* As4Ga2MgSn (I-42m, #121): DFT-HSE06 calculated E_gap 1.17 eV
* AlCaMg14 (Amm2, #38): DFT-r2SCAN calculated E_gap 0.00 eV
* Cr3Ga2V3 (Pmm2, #25): DFT-HSE06 calculated E_gap 0.00 eV
* Br6Cs2InRb3 (C2/m, #12): DFT-HSE06 calculated E_gap 4.08 eV
* In8Sb (I4/mmm): DFT-r2SCAN calculated E_gap 0.00 eV
* AsBaN (P-6m2, #187): DFT-HSE06 calculated E_gap 0.41 eV
* Au2GaNiO6 (C2/c, #15): r2SCAN+U calculated E_gap 0.92 eV
* BaCa2S3 (P-3m1, #164): DFT-HSE06 calculated E_gap 3.00 eV
* Cr4W (I4/m, #87): DFT-HSE06 calculated E_gap 0.00 eV
* F8ThZr (P21/c, #14): DFT-HSE06 calculated E_gap 8.25 eV
* CaCrCs2I6 (C2/m, #12): DFT-HSE06 calculated E_gap 2.36 eV
* LiO6OsPb2 (I4/m, #87): DFT-HSE06 calculated E_gap 0.00 eV
* AsCoPd5 (P4/mmm, #123): DFT-HSE06 calculated E_gap 0.00 eV
* ordered Cd0.5Zn0.5Te0.5Se0.5 (R3m, #160): r2SCAN+rVV10 calculated E_gap 0.35 eV
* C12H8O10P2W2 (P-1): DFT-HSE06 calculated E_gap 3.56 eV
* Ag2HgSiS4 (I-42m): DFT-HSE06 calculated E_gap 1.53 eV